First-principles data

| Compound | Space group | Case | Functional | Remark | Result |
|---|---|---|---|---|---|
| zinc-blende InP | F-43m | interstitial Mg, charge +2, no free-carrier scattering | PBEsol (partly with r2SCAN force constants) + T-matrix and Boltzmann transport | the same calculation in r2SCAN missed its lab check on dopants that give free carriers; the defect's scattering is probably a little low | κ<sub>lat</sub>(300 K) at a defect concentration of 1×10¹⁷ cm⁻³ 51.0 W m-1 K-1; lattice thermal conductivity at room temperature for a defect concentration of 1 × 10¹⁸ cm⁻³ 50.2 W m-1 K-1; lattice thermal conductivity at room temperature for a defect concentration of 1 × 10¹⁹ cm⁻³ 44.0 W m-1 K-1; phonon thermal conductivity at room temperature and a defect density of 1 × 10²⁰ cm⁻³ 25.8 W m-1 K-1; phonon heat conductivity for 1 × 10²¹ defects per cubic centimeter at room temperature 12.6 W m-1 K-1 |
| cubic Au | Fm-3m | Pt<sub>Au</sub> center | PBEsol + defect scattering theory | spin-orbit coupling would change it | residual resistivity increase per at.% of defects, dilute limit 0.681 μΩ cm per at.% |